{"compound": "CaMnZnP", "space_group": "P4/nmm", "method": "DFT (r2SCAN)", "V/N [Å3/atom]": 20.1}
{"compound": "Sr2UPuO6", "space_group": "P2_1/c", "method": "r²SCAN+U", "uranium site moment [Bohr magnetons]": 0.98, "plutonium site moment [Bohr magnetons]": 4.30}
{"compound": "C16H6N4O4", "space_group": "P21", "method": "r²SCAN+rVV10", "carbon 2p occupation number per atom": 2.6, "occupied C 2p band centre relative to the VBM [eV]": -5.00, "hydrogen 1s occupation number per atom": 0.7, "occupied H 1s band centre relative to the VBM [eV]": -5.88, "oxygen 2p occupation number per atom": 4.3, "occupied O 2p band centre relative to the VBM [eV]": -3.53}
{"compound": "LiAgTiF6", "space_group": "P-31c", "method": "DFT (r2SCAN)", "avg. Bader charge (Li) [e]": 0.92, "avg. Bader charge (Ag) [e]": 0.87, "avg. Bader charge (Ti) [e]": 2.53, "avg. Bader charge (F) [e]": -0.72}
{"compound": "Mo3Cr3C", "space_group": "Fd-3m", "method": "DFT (r2SCAN)", "Mo 4d contribution to N(EF) in states per eV per Mo atom": 0.85, "Cr 3d contribution to N(EF) in states per eV per Cr atom": 0.89, "C 2p contribution to N(EF) in states per eV per C atom": 0.096}
{"compound": "Co6AlGe", "space_group": "P4/mmm", "method": "DFT (r2SCAN)", "slope of ln(magnetic moment) vs. ln(volume)": 0.79, "bulk modulus under hydrostatic loading [GPa]": 191}
{"compound": "CeOsSi", "space_group": "P4/nmm", "method": "DFT (r2SCAN)", "CIE 1976 lightness": 71, "color coordinate a*": 5, "CIELAB b*": -2, "C*": 6}
{"compound": "Ag12Zn2Ga5", "space_group": "C2/m", "method": "DFT (r2SCAN)", "first-neighbor distance r(Ag–Zn) [Å]": 2.62, "first-neighbor distance r(Ag–Ga) [Å]": 2.65}
{"compound": "Ca4MgPd5", "space_group": "P4/mmm", "method": "DFT (r2SCAN)", "reflectance at 450 nm [%]": 52, "reflectance at 550 nm [%]": 64, "reflectance at 633 nm [%]": 74, "reflectance at 650 nm [%]": 74}
{"compound": "C14H9F3N4O", "space_group": "P-1", "method": "r²SCAN+rVV10", "effective mass of holes in a direction inclined at 18° to [11−1] [mₑ]": 0.91, "effective mass of holes in a direction inclined at 3° to [1−1−1] [mₑ]": 3.3}
{"compound": "Li2MnUSe4", "space_group": "P2/m", "method": "DFT (r2SCAN)", "distance to the convex hull [meV/atom]": 17, "E_coh per atom [eV per atom]": 4.11, "mass per unit volume [g cm⁻³]": 5.87}
{"compound": "CaPd2Si2", "space_group": "P4/nmm", "method": "DFT (r2SCAN)", "real part of the dielectric function at 633 nm": -13, "imaginary part of the relative permittivity at 633 nm": 12}
{"compound": "Er2Cu(SO4)2(TeO3)2", "space_group": "P-1", "method": "r²SCAN+U", "Cu-site m_spin magnitude (incl. SOC, excl. 4f moments) [Bohr magnetons]": 0.75}
{"compound": "Sr2Ca6IrPt", "space_group": "Fm-3m", "system": "193Ir Mössbauer parameters", "method": "DFT (r2SCAN)", "Ir isomer shift relative to Ir metal [mm/s]": 2.57, "Ir quadrupole splitting [mm/s]": 0.00}
{"compound": "BaMg2PtZn", "space_group": "I4mm", "method": "DFT (r2SCAN)", "barium 5p occupation number per atom": 6.0, "occupied Ba 5p band center relative to the Fermi level [eV]": -13.71, "platinum 5d occupation number per atom": 9.5, "occupied Pt 5d band center relative to the Fermi level [eV]": -3.08, "zinc 3d occupation number per atom": 10, "occupied Zn 3d band center relative to the Fermi level [eV]": -7.45}
{"compound": "BaYCl5", "space_group": "C2/c", "method": "hybrid DFT (HSE06)", "calculated VBM–CBM gap [eV]": 5.57}
{"compound": "TlPb2NpCl8", "space_group": "Pmmm", "method": "r²SCAN+rVV10", "electron effective mass mn* (density of states) [mₑ]": 11, "NC (300 K) [cm^-3]": 9.8e+20, "energy separation to the next conduction band of the same spin [eV]": 0.02, "energy of the opposite-spin conduction band minimum above the CBM [eV]": 0.06, "hole effective mass [mₑ]": 17, "valence band DOS mass [mₑ]": 11}
{"compound": "CaFe5(O2)(PO4)5", "space_group": "P-1", "method": "r²SCAN+U", "calculated smallest valence-to-conduction band separation at the same k-point [eV]": 1.14}
{"compound": "YNi2GeP", "space_group": "I4mm", "method": "DFT (r2SCAN)", "absorption cross section per particle volume (C_abs/V) for a small sphere immersed in water, 400 to 700 nm [μm²/μm³]": 17, "absorption cross section per particle volume (C_abs/V) for a small sphere immersed in water, 700 to 1350 nm [μm²/μm³]": 7.9}
{"compound": "ScAu2Zn", "space_group": "Fm-3m", "method": "DFT (r2SCAN)", "remark": "metallic, and in good metals electrons carry most of the heat", "K/G": 5.43, "longitudinal speed of sound [km/s]": 3.55, "speed of sound (transverse waves) [km/s]": 1.37, "Debye-averaged speed of sound [km/s]": 1.55, "characteristic Debye temperature Θ [K]": 178, "amorphous limit of the lattice thermal conductivity [W m-1 K-1]": 0.52}
{"compound": "C6H8N2O4S", "space_group": "P21/m", "method": "r²SCAN+rVV10", "average electron effective mass [mₑ]": 4.00}
{"compound": "Ca2LuNbO6", "space_group": "P2_1/c", "method": "r²SCAN + spin-orbit coupling", "spin-orbit-induced spin splitting in the valence band [meV]": 0.00, "α (VB spin splitting) [eV Å]": 0.00, "conduction-band spin splitting Δc [meV]": 0.00, "k-linear conduction-band spin-splitting coefficient [eV Å]": 0.00}
{"compound": "PrAuSb2", "space_group": "P4/nmm", "method": "r²SCAN+rVV10", "unscreened intraband plasma energy [eV]": 4.72, "minimum Drude plasma frequency over polarization directions [eV]": 2.07, "position of the lowest plasmon resonance [eV]": 14.26, "αs (opaque sample) [%]": 43, "luminous transmittance of a 10 nm thick film [%]": 19, "hyperbolic bandwidth [eV]": 0.09}
{"compound": "Ti4W2Al3C3", "space_group": "C2/c", "method": "DFT (r2SCAN)", "Ti 3d contribution to N(EF) in states per eV per Ti atom": 0.54, "W 5d contribution to N(EF) in states per eV per W atom": 0.47, "Al 3p contribution to N(EF) in states per eV per Al atom": 0.11, "C 2p contribution to N(EF) in states per eV per C atom": 0.057}